Calculated properties

the gas-phase dissociative electron attachment e⁻ + MgCl(NMe2) → MgCl⁻ + NMe2
functional: ωB97M-V//ωB97X-D3(BJ)
remark: not checked against measurements
thermodynamic threshold (T = 0 K): 1.25 eV

gas-phase EI fragmentation pathway CHClBrI + e⁻ → CHClI + Br⁺ + 2e⁻
functional: ωB97M-V//ωB97X-D3(BJ)
thermodynamic threshold (T = 0 K): 14.16 eV

gas-phase dissociative electron attachment e⁻ + TiCp(OH) → TiCp + OH⁻
functional: PBE0-D3(BJ)//ωB97X-D3(BJ)
remark: not checked against measurements; a ground state's spin is unsure
thermodynamic threshold (T = 0 K): 3.78 eV

gas-phase dissociative ionization e⁻ + InEtCl2 → InCl2⁺ + C2H5 + 2 e⁻
functional: PBE0-D3(BJ)//ωB97X-D3(BJ)
remark: not checked against measurements
thermodynamic threshold (T = 0 K): 10.51 eV

the gas-phase dissociative electron attachment e⁻ + SbCl2(NCO) → SbCl(NCO) + Cl⁻
functional: CCSD(T)//ωB97X-D3(BJ)
remark: not checked against measurements
thermodynamic threshold (T = 0 K): -0.13 eV

H⁻ production by DEA to gas-phase NHBr2 with NBr2 as the neutral fragment
functional: r²SCAN-D4//ωB97X-D3(BJ)
remark: not checked against measurements
thermodynamic threshold (T = 0 K): 2.52 eV

the gas-phase dissociative ionization e⁻ + Ir(OH) → Ir⁺ + OH + 2 e⁻
functional: ωB97M-V//ωB97X-D3(BJ)
remark: not checked against measurements; a ground state's spin is unsure
thermodynamic threshold (T = 0 K): 12.22 eV

the gas-phase ion-pair formation e⁻ + ReOCl → ReCl⁺ + O⁻ + e⁻
functional: PBE0-D3(BJ)//ωB97X-D3(BJ)
remark: not checked against measurements; includes a large, rough spin-orbit shift
thermodynamic threshold (T = 0 K): 12.96 eV

gas-phase dissociative ionization e⁻ + IrMe(CO)2 → IrMe(CO) + CO⁺ + 2 e⁻
functional: CCSD(T)//ωB97X-D3(BJ)
remark: not checked against measurements
thermodynamic threshold (T = 0 K): 15.89 eV

gas-phase dissociative ionization e⁻ + GeMe(NH2) → Ge(NH2) + CH3⁺ + 2 e⁻
functional: r²SCAN-D4//ωB97X-D3(BJ)
remark: not checked against measurements
thermodynamic threshold (T = 0 K): 12.69 eV

gas-phase ion-pair formation e⁻ + SeMeCl → SeCl⁻ + CH3⁺ + e⁻
functional: PBE0-D3(BJ)//ωB97X-D3(BJ)
remark: not checked against measurements
thermodynamic threshold (T = 0 K): 10.23 eV

Rh(allyl)(g) + e⁻ → Rh(g) + allyl⁻(g)
functional: B2GP-PLYP-D3(BJ)//ωB97X-D3(BJ)
remark: not checked against measurements; a ground state's spin is unsure; an atom's spin-orbit lowering may be too small
thermodynamic threshold (T = 0 K): 2.83 eV

gas-phase EI fragmentation pathway NbOCl + e⁻ → NbCl + O⁺ + 2e⁻
functional: r²SCAN-D4//ωB97X-D3(BJ)
remark: not checked against measurements
thermodynamic threshold (T = 0 K): 21.23 eV

gas-phase ion-pair formation e⁻ + TeH(NMe2) → TeH⁻ + NMe2⁺ + e⁻
functional: ωB97M-V//ωB97X-D3(BJ)
remark: not checked against measurements; a ground state's spin is unsure; the ion is taken intact, though it has a lower isomer
thermodynamic threshold (T = 0 K): 8.46 eV

gas-phase ion-pair formation e⁻ + RuCpEt(CO)2 → RuCp(CO)2⁻ + C2H5⁺ + e⁻
functional: ωB97M-V//ωB97X-D3(BJ)
remark: not checked against measurements
thermodynamic threshold (T = 0 K): 8.48 eV

gas-phase dissociative electron attachment e⁻ + SiH3(dmae) → SiH2(dmae) + H⁻, dmae: 2-dimethylaminoethoxo
functional: PBE0-D3(BJ)//ωB97X-D3(BJ)
remark: not checked against measurements
thermodynamic threshold (T = 0 K): 3.02 eV

gas-phase dissociative electron attachment e⁻ + AlMe(NH3) → Al(NH3) + CH3⁻
functional: ωB97M-V//ωB97X-D3(BJ)
remark: not checked against measurements; a structure keeps a stray imaginary mode
thermodynamic threshold (T = 0 K): 3.00 eV

gas-phase ion-pair formation e⁻ + AlMe(O2CH) → AlMe⁺ + O2CH⁻ + e⁻
functional: r²SCAN-D4//ωB97X-D3(BJ)
remark: not checked against measurements
thermodynamic threshold (T = 0 K): 8.59 eV

the gas-phase dissociative electron attachment e⁻ + CF3SO3H → CF3SO3⁻ + H, parent molecule: trifluoromethanesulfonic acid
functional: PBE0-D3(BJ)//ωB97X-D3(BJ)
remark: not checked against measurements
thermodynamic threshold (T = 0 K): -0.62 eV

the gas-phase dissociative ionization e⁻ + CH2FCl → CH2Cl + F⁺ + 2 e⁻
functional: ωB97M-V//ωB97X-D3(BJ)
thermodynamic threshold (T = 0 K): 22.12 eV

the gas-phase ion-pair formation e⁻ + PH2(OtBu) → PH(OtBu)⁺ + H⁻ + e⁻
functional: PBE0-D3(BJ)//ωB97X-D3(BJ)
remark: not checked against measurements
thermodynamic threshold (T = 0 K): 10.00 eV

the gas-phase dissociative electron attachment e⁻ + Mo(tBu)Cl5 → Mo(tBu)Cl4 + Cl⁻
functional: ωB97M-V//ωB97X-D3(BJ)
remark: not checked against measurements; the neutral has a lower form
thermodynamic threshold (T = 0 K): -2.41 eV

dipolar dissociation (DD) channel e⁻ + C2F5CH=CH2 → F⁻ + [CF3CFCHCH2]⁺ + e⁻ (gas phase), parent molecule: 3,3,4,4,4-pentafluoro-1-butene
functional: r²SCAN-D4//ωB97X-D3(BJ)
remark: not checked against measurements
thermodynamic threshold (T = 0 K): 9.47 eV

gas-phase electron-impact dissociative ionization Co(O)H2 + e⁻ → Co(O)H⁺ (rearranged) + H + 2e⁻
functional: PBE0-D3(BJ)//ωB97X-D3(BJ)
remark: not checked against measurements; the double hybrid and the other functionals disagree; a species has a lower, rearranged form; the neutral has a lower form
thermodynamic threshold (T = 0 K): 7.78 eV

gas-phase dissociative ionization e⁻ + Te(OH)(OEt) → Te(OH) + OEt⁺ (rearranged) + 2 e⁻
functional: ωB97M-V//ωB97X-D3(BJ)
remark: not checked against measurements
thermodynamic threshold (T = 0 K): 8.56 eV

the gas-phase dissociative electron attachment e⁻ + BH2(OSiMe3) → BH2⁻ + OSiMe3
functional: ωB97M-V//ωB97X-D3(BJ)
remark: not checked against measurements; a ground state's spin is unsure
thermodynamic threshold (T = 0 K): 6.31 eV

gas-phase ion-pair formation e⁻ + ZrCl2(NMe2) → ZrCl(NMe2)⁺ + Cl⁻ + e⁻
functional: r²SCAN-D4//ωB97X-D3(BJ)
remark: not checked against measurements
thermodynamic threshold (T = 0 K): 8.01 eV

the gas-phase dissociative electron attachment e⁻ + LaCl3(NH3) → LaCl3⁻ + NH3
functional: PBE0-D3(BJ)//ωB97X-D3(BJ)
remark: not checked against measurements
thermodynamic threshold (T = 0 K): -0.23 eV

gas-phase dissociative electron attachment e⁻ + TaO(OMe) → TaO⁻ + OCH3
functional: r²SCAN-D4//ωB97X-D3(BJ)
remark: not checked against measurements
thermodynamic threshold (T = 0 K): 3.76 eV

the gas-phase dissociative electron attachment e⁻ + YMe2(OH) → YMe2 + OH⁻
functional: PBE0-D3(BJ)//ωB97X-D3(BJ)
remark: not checked against measurements
thermodynamic threshold (T = 0 K): 3.64 eV

gas-phase DI channel e⁻ + ScCl3(PH3) → 2e⁻ + ScCl2(PH3)⁺ + Cl
functional: ωB97M-V//ωB97X-D3(BJ)
remark: not checked against measurements
thermodynamic threshold (T = 0 K): 11.54 eV

gas-phase H2O⁺ formation via e⁻ + CuCl(OH2) → CuCl + H2O⁺ + 2e⁻
functional: B2GP-PLYP-D3(BJ)//ωB97X-D3(BJ)
remark: not checked against measurements
thermodynamic threshold (T = 0 K): 13.71 eV